DFT results

Formula	Symmetry	System	Functional	Result
Cs₂Th(NO₃)₆	P2₁/c	-	DFT-r2SCAN	average electron effective mass 26.00 m_e
K₂Pt(CN)₄Br₂	P2₁/c	-	DFT-r2SCAN	formation energy relative to the convex hull 335 meV/atom; E_coh 4.87 eV atom⁻¹; ρ 3.32 g/cc; spin-orbit-corrected formation energy per atom -0.282 eV atom⁻¹
Y₂Ni₄ZnGe₃	P4̄m2	-	DFT-r2SCAN	unscreened intraband plasma energy 4.29 eV; minimum unscreened plasma energy over polarizations 3.38 eV; lowest plasmon energy ħω_pl 16.01 eV; plasmonic figure of merit −ε′/ε″ at 633 nm 0.22; opaque-surface solar absorptance α_sol 41 %; visible light transmission (VLT) through a 10 nm film 35 %
AgBi₂F₈	C2/m	-	r2SCAN shifted to the HSE06 gap	principal refractive index at 589 nm (52° from a) 1.79; refractive index (589 nm, 33° from c) 2.04; refractive index at 589 nm nearly normal to the ac plane 2.46
BiSc₅Se₄	Immm	-	DFT-r2SCAN	imaginary part of the interband dielectric function at 3 eV 6.6; imaginary part of the interband dielectric function at 5 eV 8.0
Na₄Ac₃PuS₈	R3̄m	-	r2SCAN+rVV10	atomic volume 26 Å^3/atom
K₂Li₂TeSe	P4mm	-	r2SCAN+rVV10 shifted to the HSE06 gap	optical absorption edge at 1 μm⁻¹ (direct transitions only) 3.37 eV; computed absorption onset relative to the band gap 0.05 eV; optical absorption edge at 10 μm⁻¹ (direct transitions only) 4.19 eV; coefficient of direct absorption for 589 nm light 0.00 per μm; theoretical maximum power conversion efficiency of a 0.5 μm thick solar cell from direct absorption 1.8 %
VIr2Zn	P4/mmm	-	DFT-r2SCAN	saturation magnetisation μ_0M_s 0.13 T; spin polarization at the Fermi level 19 %
La₃Te₂S	C2/m	-	r2SCAN+rVV10	R at λ = 450 nm 20 %; R at λ = 550 nm 16 %; R at λ = 633 nm 22 %; R at λ = 650 nm 27 %
Mg₄GaSn	C2/m	Mössbauer hyperfine parameters of 119Sn	DFT-r2SCAN	Sn isomer shift relative to CaSnO₃ or SnO₂ 2.23 mm/s; Sn Mössbauer ΔE_Q 0.78 mm/s; V_zz(Sn) -9.02 ×10²¹ V/m²; asymmetry parameter of the electric field gradient at Sn 0.50
Hf₂Ir₃In₂	R3̄m	-	DFT-r2SCAN	G-modulus 62.5 GPa; Young modulus 167 GPa; Poisson's ratio σ 0.34; ρ 14.7 g/cc; K 169 GPa; universal elastic anisotropy index 0.38
C15H10ClNO	P-1	-	r2SCAN+rVV10	V_zz(O) 17.0 ×10²¹ V/m²; asymmetry parameter of the electric field gradient at O 0.28; O quadrupolar coupling magnitude 10.5 MHz; max. NQR freq. (O) 3.10 MHz; V_zz(N) 12.0 ×10²¹ V/m²; asymmetry parameter of the electric field gradient at N 0.65
ZrSnO₃	R3̄	-	r2SCAN+rVV10	Pugh ratio (K/G) 1.67; longitudinal sound velocity 3.82 km/s; sound velocity v_T (shear mode) 2.20 km/s; mean sound velocity v_m 2.44 km/s; θ_D 282 K; minimum lattice thermal conductivity 0.69 W/(m K)
Sc₄PdZn₂Al	R3̄m	-	DFT-r2SCAN	heat of formation -0.6 eV atom⁻¹
EuTiO₃Cl	C2/m	-	DFT-r2SCAN	hole effective mass along the b axis 4.1 m_e; hole effective mass m_h* at 27° from the (001) normal 4.3 m_e; hole effective mass at 27° from the a axis 12 m_e
C₆H₁₈Cl₂O₆P₂Pd	Cc	-	r2SCAN+rVV10 shifted to the HSE06 gap	RI (long-wavelength limit) 1.68; optical permittivity ε_opt 2.84; optical constant n at 589 nm 1.72; long-wavelength birefringence 0.098; Δn at 589 nm 0.117; Abbe number (ν_d) 30